Simulation summary

We ran BEEF-vdW on ordered Bi2SSe0.5Te1.5 in Imm2, #44 and found that its density of states within about 0.2 eV of the Fermi level is 0.412 states/eV per atom.

We ran hybrid DFT (HSE06) on La2InTe in R-3m and found that its density of states within about 0.2 eV of the Fermi level is 0.388 states/eV per atom and its mean Fermi velocity is 5.954 10⁵ m/s.

When GaAg2Ca3 in P4/mmm, #123 (-2% biaxial strain in the (100) plane) is calculated with rev-vdW-DF2, the density of states within about 0.2 eV of the Fermi level is 0.626 states/eV per atom.

When HgIr7 in Fm-3m, #225 (-1% biaxial strain in the (111) plane) is calculated with DFT (PBEsol), the density of states within about 0.2 eV of the Fermi level is 1.024 states/eV per atom, the energy relative to the unstrained cell is 6.399 meV/atom and the mean in-plane stress, positive in tension is -7.123 GPa.

We ran DFT (r2SCAN) on GaCo4Mn3 in P4/mmm, #123 and found that its density of states within about 0.2 eV of the Fermi level is 0.583 states/eV per atom, its spin polarisation near the Fermi level is 86.00 % and its largest spin moment on one atom is 2.983 μB.

When SnAu4Li in F-43m, #216 is calculated with MS0, the density of states within about 0.2 eV of the Fermi level is 0.576 states/eV per atom.

We ran DFT (PBEsol) on Co5Ir2 in R-3m, #166 (remark: doubtful) and found that its density of states within about 0.2 eV of the Fermi level is 1.350 states/eV per atom.

When NiPt7 in Fm-3m, #225 (-1% uniaxial strain along [111]) is calculated with DFT (r2SCAN), the density of states within about 0.2 eV of the Fermi level is 1.402 states/eV per atom, the spin polarisation near the Fermi level is -32.02 % and the largest spin moment on one atom is 1.119 μB.

When PdAs2O6 in P-31m (+1% biaxial strain in the (10-10) plane, other dimensions held) is calculated with optB88-vdW, the density of states within about 0.2 eV of the Fermi level is 0.449 states/eV per atom.

When Ga3PtAg3Ge2 in P-62m, #189 is calculated with DFT-LDA (remark: doubtful), the density of states within about 0.2 eV of the Fermi level is 0.344 states/eV per atom.

We ran DFT-LDA on Pd2MgSrSi2 in P-3m1, #164 and found that its density of states within about 0.2 eV of the Fermi level is 0.419 states/eV per atom.

We ran optB88-vdW on AuMn5 in P-62m, #189 and found that its density of states within about 0.2 eV of the Fermi level is 1.984 states/eV per atom, its spin polarisation near the Fermi level is -11.25 % and its largest spin moment on one atom is 3.256 μB.

When Pd5PtAs in P4/mmm, #123 (+0.75% biaxial strain in the (001) plane) is calculated with DFT (r2SCAN), the density of states within about 0.2 eV of the Fermi level is 0.618 states/eV per atom, the energy relative to the unstrained cell is 1.110 meV/atom and the mean in-plane stress, positive in tension is 1.543 GPa.

When In2WBr6 in Fm-3m is calculated with BEEF-vdW, the density of states within about 0.2 eV of the Fermi level is 1.266 states/eV per atom.

When CdSb2 in P-3m1, #164 is calculated with HSEsol, the density of states within about 0.2 eV of the Fermi level is 0.342 states/eV per atom and the mean Fermi velocity is 9.459 10⁵ m/s.

We ran hybrid DFT (HSE06) on ZrCoNiZn in F222 and found that its density of states within about 0.2 eV of the Fermi level is 0.294 states/eV per atom and its mean Fermi velocity is 6.230 10⁵ m/s.